Simulation summary

crystal & symmetry & case & functional & remark & result \\
\hline
monoclinic Sc3CuAu & P2/m & - & optB88-vdW & - & density of states within about 0.2 eV of the Fermi level 1.060 states/eV per atom \\
monoclinic Rh7Sn3 & C2/m & - & WC & - & density of states within about 0.2 eV of the Fermi level 0.678 states/eV per atom \\
trigonal W2ZrS5Te & P3m1 & - & r²SCAN+D3(BJ) & - & density of states within about 0.2 eV of the Fermi level 0.226 states/eV per atom; shear modulus (Hill average) 29.94 GPa; Young's modulus (Hill average) 75.27 GPa; elastic constant C11 180.7 GPa; elastic constant C12 62.05 GPa; elastic constant C13 10.92 GPa \\
PtNi4In & P-6m2 & - & MS-B86bl & - & density of states within about 0.2 eV of the Fermi level 1.218 states/eV per atom; spin polarisation near the Fermi level -39.38 %; largest spin moment on one atom 0.453 μB \\
cubic Tl2WBr6 & Fm-3m & - & r²SCAN+SOC & - & density of states within about 0.2 eV of the Fermi level 0.974 states/eV per atom \\
tetragonal AgAl6Sn & P4/mmm & cell parameters taken from AgGa6Sn & r²SCAN & doubtful & density of states within about 0.2 eV of the Fermi level 0.397 states/eV per atom \\
orthorhombic La3Pt2Ge2 & Immm & - & r²SCAN+rVV10 & - & density of states within about 0.2 eV of the Fermi level 0.644 states/eV per atom \\
tetragonal MnPd2PtNi4 & P4/mmm & - & r²SCAN & - & density of states within about 0.2 eV of the Fermi level 0.990 states/eV per atom; spin polarisation near the Fermi level -67.62 %; shear modulus (Hill average) 77.43 GPa; Young's modulus (Hill average) 204.4 GPa; elastic constant C11 267.8 GPa; elastic constant C12 148.2 GPa \\
orthorhombic LaIrCu & Imma & - & HISS+SOC & - & density of states within about 0.2 eV of the Fermi level 0.276 states/eV per atom \\
Ta2VWN4 & P3m1 & -2.4% biaxial strain in the (0001) plane & WC & - & density of states within about 0.2 eV of the Fermi level 0.237 states/eV per atom \\
cubic UCr2 & Fd-3m & - & PBEsol+SOC & - & density of states within about 0.2 eV of the Fermi level 1.696 states/eV per atom \\
cubic Sc2RuIr & Fm-3m & - & r²SCAN+rVV10 & - & density of states within about 0.2 eV of the Fermi level 0.419 states/eV per atom; mean Fermi velocity 8.050 10⁵ m/s \\
CrB-type NbB & Cmcm & +2% uniaxial strain along [100], other dimensions held & r²SCAN & - & density of states within about 0.2 eV of the Fermi level 0.233 states/eV per atom; mean Fermi velocity 5.933 10⁵ m/s; energy relative to the unstrained cell 6.710 meV/atom; uniaxial stress, positive in tension 9.349 GPa \\
rhombohedral AgCu2Sn4 & R-3m & - & PBEsol & - & density of states within about 0.2 eV of the Fermi level 0.402 states/eV per atom \\
Ta4RhAl & I422 & - & HSE12s & - & density of states within about 0.2 eV of the Fermi level 0.798 states/eV per atom \\
orthorhombic Nb3GeN & Cmcm & cell parameters taken from V3GeN & PBEsol & - & density of states within about 0.2 eV of the Fermi level 0.366 states/eV per atom \\